DFT results

sulfur occupying the nitrogen site at the boundary between the Al0.25Ga0.75N layer and the underlying GaN(0001), 2.85×10¹⁴ cm⁻²
functional: r²SCAN
site energy when replacing nitrogen in the interior of GaN, with the main interface site taken as zero: -0.01 eV
energy at the N site in the sixth atomic layer of GaN relative to the main interface site: 0.00 eV
total energy with the impurity replacing N in the fourth atomic layer of GaN minus that with it at the main interface site: 0.00 eV
dopant energy on the N lattice site in the second GaN atomic layer from the interface, relative to the primary interface site: 0.04 eV
energy difference ΔE for N-site substitution in the first Al0.25Ga0.75N atomic layer, measured from the main interface site: 0.03 eV
site energy when replacing nitrogen in the interior of Al0.25Ga0.75N, with the main interface site taken as zero: 0.17 eV